Simulation summary

When Zr$_{8}$LiPdAg$_{2}$ (space group I4/mmm, No. 139) is calculated with HSE12, the DOS within ~0.4 eV of E$_{F}$ is 0.417 states/eV per atom.
When Hf$_{3}$VO$_{8}$ (space group Immm, No. 71) is calculated with DFT-LDA, the DOS within ~0.4 eV of E$_{F}$ is 0.299 states/eV per atom, the spin polarisation near the Fermi level is 97.88 % and the maximum local spin moment is 0.972 μB.
We ran BEEF-vdW on Ta$_{4}$Nb$_{7}$Mo (space group I4/mmm, No. 139) and found that its DOS within ~0.4 eV of E$_{F}$ is 1.331 states/eV per atom and its ΔH$_{mix}$ relative to TaMo$_{2}$ (P4/mmm) and TaNb$_{2}$ (P4/mmm) is 0.130 meV per atom.
When MoAl$_{5}$ (space group R$\bar{3}$c, No. 167) is calculated with HISS, the DOS within ~0.4 eV of E$_{F}$ is 0.223 states/eV per atom.
We ran HSE06 hybrid DFT on Ni$_{5}$AuSn$_{6}$ (space group R$\bar{3}$, No. 148) (under 8 GPa) and found that its DOS within ~0.4 eV of E$_{F}$ is 0.339 states/eV per atom.
We ran r2SCAN meta-GGA on Si$_{2}$GeC (space group C2/m, No. 12) and found that its DOS within ~0.4 eV of E$_{F}$ is 0.097 states/eV per atom, its highest Γ-point phonon frequency of the simulation cell is 739.6 cm-1 and its ΔH$_{mix}$ relative to SiGe (C2/m) and SiC (C2/m) is 110.5 meV per atom.
We ran r2SCAN meta-GGA on V$_{6}$CrMo$_{3}$ (space group Amm2, No. 38) and found that its DOS within ~0.4 eV of E$_{F}$ is 1.069 states/eV per atom, its highest Γ-point phonon frequency of the simulation cell is 300.6 cm-1 and its ΔH$_{mix}$ relative to V$_{3}$Cr$_{2}$ (I4/mmm) and V$_{3}$Mo$_{2}$ (I4/mmm) is 15.59 meV per atom.
When V$_{3}$Zn$_{6}$Al$_{2}$Ga (space group C2/m, No. 12) (under 2 GPa) is calculated with r²SCAN+D3(BJ), the DOS within ~0.4 eV of E$_{F}$ is 0.318 states/eV per atom.
We ran r2SCAN meta-GGA on Zr$_{3}$Sc$_{3}$Ru$_{2}$Pd$_{4}$ (space group I4/mmm, No. 139) (+1.6% biaxial (110) strain at constant perpendicular cell length) and found that its DOS within ~0.4 eV of E$_{F}$ is 0.649 states/eV per atom, its elastic strain energy is 9.354 meV per atom and its average of the two in-plane principal stresses (tension taken as positive) is 4.978 GPa.
When FeRuCuAl$_{3}$ (space group I4/mmm, No. 139) is calculated with DFT-LDA, the DOS within ~0.4 eV of E$_{F}$ is 0.702 states/eV per atom.
We ran TM on Ta10MoW (space group C2/m) (+1.5% biaxial strain in the (001) plane) and found that its DOS within ~0.4 eV of E$_{F}$ is 1.149 states/eV per atom.
We ran r2SCAN meta-GGA on antiperovskite Ti$_{3}$InC and found that its DOS within ~0.4 eV of E$_{F}$ is 0.697 states/eV per atom, its Voigt–Reuss–Hill shear modulus is 97.06 GPa, its Hill Young's modulus E$_{H}$ is 241.2 GPa, its elastic stiffness constant C$_{11}$ is 306.1 GPa, its elastic stiffness constant C$_{12}$ is 81.17 GPa and its elastic stiffness constant C$_{44}$ is 87.96 GPa.
When ordered TaAs$_{1.5}$P$_{0.5}$ (space group P1, No. 1) is calculated with optB88-vdW, the DOS within ~0.4 eV of E$_{F}$ is 0.127 states/eV per atom.
We ran r2SCAN meta-GGA on Pb$_{3}$SiGe$_{8}$ (space group P1, No. 1) and found that its DOS within ~0.4 eV of E$_{F}$ is 0.084 states/eV per atom, its highest Γ-point phonon frequency of the simulation cell is 353.5 cm-1 and its ΔH$_{mix}$ relative to PbGe$_{2}$ (Imm2) and SiGe$_{2}$ (Imm2) is 21.90 meV per atom.
We ran DFT-LDA on Co$_{4}$NiPd$_{3}$Si$_{4}$ (space group I$\bar{4}$2m, No. 121) (constrained to the Pt$_{4}$NiPd$_{3}$Si$_{4}$ lattice) and found that its DOS within ~0.4 eV of E$_{F}$ is 1.088 states/eV per atom, its spin polarisation near the Fermi level is -40.72 % and its maximum local spin moment is 0.520 μB.
When VCo (space group Cmmm, No. 65) is calculated with GGA-PBEsol, the DOS within ~0.4 eV of E$_{F}$ is 1.184 states/eV per atom and the highest Γ-point phonon frequency of the simulation cell is 296.6 cm-1.